Calculated properties

| Crystal | Space group | Case | Functional | Result |
|---|---|---|---|---|
| KTi9Ta3C8O6 | P31m, #157 | face: (2 -1 4) | DFT (r2SCAN) | average surface energy of the equilibrium crystal shape 0.72 J/m2; Wulff area fraction of the main facet family 63 %; flatness of the Wulff construction 4.12; elongation of the Wulff polyhedron 1; Wadell sphericity of the Wulff polyhedron 0.64; energy of formation of a 5 nm nanocrystal -1.611 eV per atom |
| Li5Ag4AuSc6In4O20 | C2/m | - | DD-RSH-CAM with spin-orbit coupling | offset of the lowest direct gap above the band gap calculated with DD-RSH-CAM 0.09 eV |
| Ni31B30 | C2/m, #12 | - | DFT (r2SCAN) | V/N 8.2 A^3/atom |
| Sr4MgSiTe2Se | P63/mmc | - | r2SCAN+rVV10 | modulus of rigidity (G) 28 GPa; Young's modulus of elasticity 68 GPa |
| Hf2Zr3TaC3N3 | P2/m, #10 | (001) surface | DFT (r2SCAN) | E_surf 1.63 J/m2 |
| Ni3CuAl4 | Im-3m | - | DFT (r2SCAN) | V/N 12.0 A^3/atom |
| MgZnVO4 | Imma, #74 | - | DFT (r2SCAN) | heat of formation -2.48 eV per atom |
| ScW2B4 | Immm, #71 | (001) surface | DFT (r2SCAN) | vacuum work function 2.67 eV |
| RaPbS2 | P21/c, #14 | (100) surface | DFT (r2SCAN) | E_surf 0.30 J/m2 |
| BaMg2Ga2N4 | P4/m, #83 | - | r2SCANh | theoretical E_g 2.86 eV |
| SrTaN2 | P21/m, #11 | - | r2SCAN+rVV10 | V/N 15.2 A^3/atom |
| CeTaC2 | Pnma, #62 | (001) surface | DFT (r2SCAN) | vacuum work function 4.13 eV |